DFT results

tetragonal CaRhCoP2 [I-4m2] | HSE06 | calculated E_g 0.0 eV
monoclinic In2Ge2ScGaS6 [C2] | PET-MAD-S 1.6 (machine-learned potential) | atomic volume 22 Å3/atom